{"compound": "Fe5Pt6Pd", "space_group": "#65", "method": "TM", "net magnetic moment [μB per atom]": 1.50}
{"compound": "Cr3GaHfSe8", "space_group": "R3m", "system": "spins up-up-down", "method": "HSE06", "net magnetic moment [μB per atom]": 0.23}